Simulation summary

SrPtIn3 (space group I4mm) / r2SCAN meta-GGA / coherence length without defects in r2SCAN: 1514 nm / London penetration depth without defects in r2SCAN: 44 nm / product of λ and the phonons' mean square energy: 51.1 meV² / logarithmic mean energy of the phonons that couple in r2SCAN: 7.6 meV